| Compound | Case | Method | Remark | Result |
|---|---|---|---|---|
| amorphous InGaZnO4 | In atom (bonded to 5 O; 3.20 Å from the defect) at interstitial H (charge -1; as H on metal; nearest metals In at 1.7 Å, Ga at 2.4 Å, In at 2.6 Å, In at 3.1 Å and In at 3.2 Å) | r2SCAN meta-GGA | such values missed their lab check, which had only other elements; a learned potential made the glass; usually not the lowest form at this charge | indium-115 quadrupolar coupling C_Q 168 MHz; asymmetry parameter of the nuclear quadrupole interaction 0.84 |
| clean (110) surface of GaAs | reaction In (adatom) + Ga (top layer) → In (top layer) + Ga (adatom) (an adatom's exchange into the top layer), 1.35 nm² cell | HSE06-D3(BJ)//r2SCAN+rVV10 | not checked against measurements | activation energy 1.55 eV; reverse activation barrier Ea(rev) 1.08 eV |
| single In impurity in OSG (SiCOH) with a CH3/Si ratio of 1 | charge +1, mean over cells' lowest sites | r2SCAN meta-GGA | this method missed its lab check; the glass is a bond-switching model | distance between In and the closest atom 2.53 angstrom |
| gas-phase reaction RuH2(PF3)4 → Ru(PF3)4 + H2 | - | rev-vdW-DF2//PBE0-D3(BJ) | not checked against measurements | molar reaction enthalpy at 298 K 135.5 kJ/mol |
| bare W(110) versus amorphous SiO2 with 4.1 OH per nm² | initial uptake of isopropoxodimethylaluminium after the inhibitor bis(dimethylamino)dimethylsilane (100 Pa; a full layer wherever it stays), precursor at 10 Pa | transition-state theory on rev-vdW-DF2//r2SCAN+rVV10 (no better than guessing on published processes) | this method missed its lab check on sticking probabilities; first steps on ideal surfaces, not a film's selectivity; one patch of a glass that a learned potential made; the limits are for a further step that takes 1 s or no time; the reference surface relaxed to a lower form; the slab has a lower form; this approach missed its lab check on selectivity; uptake on SiO2 is rough; uptake on W(110) is rough | lower bound on log10(r_uptake on W(110) / r_uptake on SiO2) at 250 °C -8.7; upper bound on log10 of the uptake-rate ratio, W(110) to SiO2, at 250 °C -6.7 |
| isolated neutral Sn–Sn diatomic system | lowest electronic state found, relative to the separate atoms | scalar-relativistic ωB97M-V | not checked against measurements | interaction energy ΔE_int at 0.8 Å 710.5 eV; interaction energy ΔE_int at 0.9 Å 454.6 eV; interaction energy ΔE_int at 1 Å 289.0 eV; interaction energy ΔE_int at 1.1 Å 183.1 eV; interaction energy ΔE_int at 1.2 Å 116.6 eV; interaction energy ΔE_int at 1.3 Å 74.88 eV |
| calcium- and silicon-codoped wurtzite GaN, with 4.17% and 4.17% of cation sites occupied, respectively | stress-free, one quasi-random Ga44Ca2Si2N48 cell | GGA-PBEsol | not checked against measurements | k_t² 1.7 % |
| non-polar orthorhombic (Pbcn) HfO2 with Zr on 50% of the cation sites, with the dopants filling adjacent cation planes in turn, normal to the polar phase's a axis | stress-free, Hf16Zr16O64 cell | r2SCAN+rVV10 | not checked against measurements | energy relative to the polar orthorhombic Pca2_1 phase 89.2 meV per formula unit |